Calculated properties

According to r²SCAN with HSE06 band edges, C on As's site in AuGeAs [C2] (in the growth that favours it most) has an E_form (EF at midgap) of 3.10 eV. According to HSE06, interstitial S (S_i) in HP2-SiS2 has a charge-state transition level (0/1+) referenced to the VBM of 0.52 eV, a charge-state transition level (0/1+) under the CBM of 3.34 eV, a charge-state transition level (2-/0) referenced to the VBM of 3.48 eV and a charge-state transition level (2-/0) under the CBM of 0.38 eV. According to r²SCAN+rVV10 with HSE06 band edges, Te-site I (I_Te) in RhGeTe3 [R-3, no. 148] has a no. of unpaired e⁻ (charge +1) of 0.00, a no. of unpaired e⁻ (charge 0) of 1 and a no. of unpaired e⁻ (charge -1) of 0.00. According to r²SCAN+rVV10 with HSE06 band edges, O-site F (F_O) in C16H6O8Pb2 [C2/m, no. 12] (on the 8j site with fractional coordinates 0.2, 0.19, 0.79) has a zero-phonon line for hole capture in charge state 0 of 2.29 eV, a reorganisation energy λ for hole capture by a centre of charge 0 of 0.50 eV, a mean phonon energy Eph for capture of a hole by the 0 charge state of 122 meV, a classical energy barrier for hole capture by multiphonon emission at charge 0 of 1.58 eV, an emission maximum assuming radiative hole capture by a center of charge 0 of 1.79 eV and a PL band width W(300 K) for hole capture by the 0 state of 0.59 eV. At the r²SCAN with HSE06 band edges level, Si-site P (P_Si) in KBaYSi2O7 [P21/c, no. 14] (4e site, x = 0.33, y = 0.73, z = 0.38, in the growth limit that most favours the defect) shows an E_f(q = +1, EF = E_VBM) of -3.37 eV and an E_f(q = -1, EF = E_VBM) of 6.83 eV. According to r²SCAN with HSE06 band edges, Zn-site Nd (Nd_Zn) in ZnSiAsP [I212121, no. 24] (at the allowed chemical potentials that minimize its formation energy) has an E_f(q = +1, EF = E_VBM) of 1.88 eV, an E_f(q = 0, EF = E_VBM) of 3.49 eV, an E_f(q = -1, EF = E_VBM) of 5.15 eV and an E_f(q = -2, EF = E_VBM) of 7.57 eV. According to r²SCAN, the (111) surface of Ag2SeO4 [Fddd] (ending in Ag over O) has a γ_surf of 0.31 J m-2. According to r²SCAN, BaSr2MgSi2O8(11-20) [P-3m1, no. 164] (top layer 2 O, then BaSr2MgSi2O4, from the bulk band edges) has an IP of 6.44 eV. At the DD-RSH-CAM level, a Sn monovacancy (V_Sn) in Ta2RuPtSn2 [I-42d, no. 122] shows a charge-state transition level (2-/1-) referenced to the VBM of 0.81 eV, a charge-state transition level (2-/1-) under the CBM of 0.46 eV, a charge-state transition level (3-/2-) referenced to the VBM of 1.09 eV, a charge-state transition level (3-/2-) under the CBM of 0.17 eV, a charge-state transition level (4-/3-) referenced to the VBM of 1.22 eV and a charge-state transition level (4-/3-) under the CBM of 0.04 eV. At the r²SCAN level, La8Nb7O22(010) [Ccc2, no. 37] (top layer a half layer of NbO2, then La2O2) shows a γ_surf of 1.62 J m-2. At the r²SCAN level, the (010) surface of Mg2Au3Al [Cmmm] (ending in Mg over Au) shows an electron work function of 3.99 eV. At the r²SCAN level, SrNi2Si2(001) [Cmcm, no. 63] (top layer a half layer of Sr, then Si) shows a mean in-plane tensile surface stress of 0.0 N/m. At the r²SCAN level, LaSeF(10-10) [P63/mmc, no. 194] (top layer F (out of LaF), then La (out of LaF) and 2 Se) shows an out-of-plane displacement of outer fluorine atoms (positive away from the slab centre) of -0.09 angstrom. At the r²SCAN level, the (111) surface of Rh2MnGa [Fm-3m] (ending in half a plane of Mn over Rh) shows a γ_surf of 2.26 J m-2. At the HSE06 level, Ti-site Al (Al_Ti) in ilmenite TiSnO3 shows a charge-state transition level (1-/0) referenced to the VBM of 0.01 eV and a charge-state transition level (1-/0) under the CBM of 1.88 eV. At the HSE06 level, a complex of a B-on-N antisite defect and N-site C (B_N–C_N) in hexagonal BN shows a magnetic moment (q = +1) of 0 Bohr magnetons, a magnetic moment (q = 0) of 1 Bohr magnetons, a magnetic moment (q = -1) of 0 Bohr magnetons and a magnetic moment (q = -2) of 1 Bohr magnetons. According to r²SCAN, HfRhGa(11-20) [P-62m, no. 189] (top layer a half layer of Ga, then 2 Ga) has an electron work function of 4.34 eV. At the HSE06 level, Li on Mg's site in MgHgS2 [P3m1] (remark: further charges may be stable) shows a charge-state transition level (1-/3+) referenced to the VBM of 0.40 eV and a charge-state transition level (1-/3+) under the CBM of 1.33 eV. According to r²SCAN+U, FeAl2F9(01-11) [P-3m1, no. 164] (top layer a half layer of F, then FeAl2F6) has an occupied surface-state energy relative to the VBM of 1.96 eV and a mean in-plane tensile surface stress of 0.9 N/m. According to HSE06, Sn diffusing interstitially in Al2O3 [C2/m, no. 12] (θ-phase, q=0) has a migration energy (Em) parallel to [0 1 0] of 0.49 eV. According to r²SCAN, CaMg3SiN4(001) [I41/a, no. 88] (top layer Ca, then N) has a γ_surf of 1.57 J m-2. According to r²SCAN with HSE06 band edges, a Ba monovacancy (V_Ba) in BaSrO2 [R-3m, no. 166] has a PL band width W(300 K) for electron capture by the -1 state of 0.52 eV. At the r²SCAN with HSE06 band edges level, a Ga-on-In antisite defect (Ga_In) in InGaO3 [R-3, no. 148] shows a no. of unpaired e⁻ (charge +1) of 1 and a no. of unpaired e⁻ (charge 0) of 0.00. At the r²SCAN level, the (10-1) surface of NaPb2IO6 [P21/c] (ending in O over O and O, from the bulk band edges) shows an E_vac − E_CBM of 2.55 eV. At the HSE06 level, Mg-site Cu (Cu_Mg) in MgTe [F-43m, no. 216] shows a charge-state transition level (1-/0) referenced to the VBM of 0.91 eV and a charge-state transition level (1-/0) under the CBM of 2.42 eV. At the r²SCAN level, a hole trapped by its own lattice distortion in Sr3B2S6 [C2/c, no. 15] shows a self-trapping energy EST of 0.27 eV, a level energy relative to the VBM (E − E_VBM) of 0.97 eV and a lattice deformation energy of 0.70 eV. According to r²SCAN, the (010) surface of TiRuO4 [Cmmm] (ending in O over TiRuO2) has a mean in-plane tensile surface stress of 2.2 N/m. According to PBE0, a complex of Hf-site Si and Hf-site Ta (Si_Hf–Ta_Hf) in ferroelectric orthorhombic HfO2 (remark: some electrons of Si_Hf–Ta_Hf(-6) may be the host's own; Si_Hf–Ta_Hf(-6) may not be converged; the host may rearrange around Si_Hf–Ta_Hf(-6); some electrons of Ta_Hf(-4) may be the host's own) has an E_bind for Si_Hf[2-] + Ta_Hf[4-] -> (Si_Hf-Ta_Hf)[6-] (positive = bound) of -0.71 eV. According to r²SCAN with HSE06 band edges, Zr-site Co (Co_Zr) in baddeleyite (ZrO2) (at the allowed chemical potentials that minimize its formation energy) has an E_f(q = -3, EF = E_VBM) of 11.73 eV. At the r²SCAN level, VAu4(121) [I4/m, no. 87] (top layer VAu4, then VAu4) shows a sphere-integrated magnetic moment of the topmost vanadium atoms of 2.44 Bohr magnetons. At the r²SCAN+rVV10 level, HfP2O6F2 [P-3m1] shows a vertical distance between the top and bottom atoms of a layer of 6.27 angstrom, a lattice strain on going from bulk to free-standing monolayer of -0.3 %, a d_interlayer (bulk) of 5.72 angstrom and a d_min (interlayer, atom to atom) of 3.07 angstrom. At the r²SCAN with HSE06 band edges level, O-site N (N_O) in CoNbO4 [C2/m, no. 12] (4i Wyckoff site with reduced coordinates (0.26, 0, 0.64)) shows a no. of unpaired e⁻ (charge +1) of 0.00, a no. of unpaired e⁻ (charge 0) of 1 and a no. of unpaired e⁻ (charge -1) of 0.00.